| Crystal | Space group | Functional | Result |
|---|---|---|---|
| AuPuBr$_6$ (gold plutonium bromide) | C2/m | r2SCAN+rVV10 | electron density of states mass 8.5 m_e; effective density of conduction states at 300 K 6.2e+20 per cm³; distance to the next conduction band of its spin 0.00 eV; hole mass 1.5 m_e; hole density of states mass 3.4 m_e; effective density of valence states at 300 K 1.6e+20 per cm³ |
| PaBr$_{11}$ (protactinium bromide) | P$\bar{1}$ | r2SCAN+rVV10 | electron density of states mass 11 m_e; effective density of conduction states at 300 K 9.6e+20 per cm³; distance to the next conduction band 0.08 eV; hole mass 5.3 m_e; hole density of states mass 7.6 m_e; effective density of valence states at 300 K 5.2e+20 per cm³ |
| TlCrSnBr$_6$ (thallium chromium tin bromide) | P312 | r2SCAN+U+rVV10 | electron density of states mass 4.7 m_e; effective density of conduction states at 300 K 2.5e+20 per cm³; distance to the next conduction band of its spin 0.02 eV; hole mass 4.9 m_e; hole density of states mass 3.4 m_e; effective density of valence states at 300 K 1.6e+20 per cm³ |
| KCaUCl6 | P-31c | r2SCAN+U | electron density of states mass 6.9 m_e; effective density of conduction states at 300 K 4.5e+20 per cm³; distance to the next conduction band of its spin 0.00 eV; distance to the conduction bottom of the other spin 0.54 eV; hole density of states mass 42 m_e; effective density of valence states at 300 K 6.8e+21 per cm³ |
| Cs2S | P63/mmc | r2SCAN+rVV10 | electron density of states mass 0.49 m_e; effective density of conduction states at 300 K 8.7e+18 per cm³; distance to the next conduction band 0.46 eV; hole mass 1.3 m_e; hole density of states mass 2.2 m_e; effective density of valence states at 300 K 7.9e+19 per cm³ |
| Ba$_5$SnS$_6$ (barium tin sulfide) | C2/m | r2SCAN+rVV10 | electron density of states mass 1.1 m_e; effective density of conduction states at 300 K 2.9e+19 per cm³; distance to the next conduction band 0.54 eV; hole mass 2.4 m_e; hole density of states mass 5.9 m_e; effective density of valence states at 300 K 3.6e+20 per cm³ |
| C14H10O2N2Cl2 | P-1 | r2SCAN+rVV10 | electron density of states mass 5.5 m_e; effective density of conduction states at 300 K 3.2e+20 per cm³; distance to the next conduction band 0.38 eV; hole mass 4.8 m_e; hole density of states mass 4.2 m_e; effective density of valence states at 300 K 2.1e+20 per cm³ |
| Rb$_2$Se$_2$ (rubidium selenide) | P$\bar{6}$2m | r2SCAN+rVV10 | electron density of states mass 0.81 m_e; effective density of conduction states at 300 K 1.8e+19 per cm³; distance to the next conduction band 0.16 eV; hole mass 2.5 m_e; hole density of states mass 5.1 m_e; effective density of valence states at 300 K 2.9e+20 per cm³ |
| NaTl$_2$AlBr$_6$ (sodium thallium aluminum bromide) | P$\bar{3}$m1 | r2SCAN+rVV10 | electron density of states mass 0.68 m_e; effective density of conduction states at 300 K 1.4e+19 per cm³; distance to the next conduction band 0.97 eV; hole mass 1.9 m_e; hole density of states mass 2.1 m_e; effective density of valence states at 300 K 7.4e+19 per cm³ |
| Cs$_2$RbMn$_2$F$_7$ (cesium rubidium manganese fluoride) | I4/mmm | r2SCAN+U | electron density of states mass 0.46 m_e; effective density of conduction states at 300 K 7.8e+18 per cm³; distance to the next conduction band of its spin 0.69 eV; hole mass 39 m_e; hole density of states mass 26 m_e; effective density of valence states at 300 K 3.3e+21 per cm³ |
| K$_3$Mg$_2$ZnF$_9$ (potassium magnesium zinc fluoride) | P$\bar{3}$m1 | r2SCAN | electron density of states mass 0.56 m_e; effective density of conduction states at 300 K 1.1e+19 per cm³; distance to the next conduction band 2.92 eV; hole mass 10 m_e; hole density of states mass 21 m_e; effective density of valence states at 300 K 2.4e+21 per cm³ |
| C$_{18}$H$_{12}$N$_2$NiO$_4$ | C2/m | r2SCAN+rVV10 | electron density of states mass 4.3 m_e; effective density of conduction states at 300 K 2.2e+20 per cm³; distance to the next conduction band of its spin 0.01 eV; hole mass 45 m_e; hole density of states mass 12 m_e; effective density of valence states at 300 K 1e+21 per cm³ |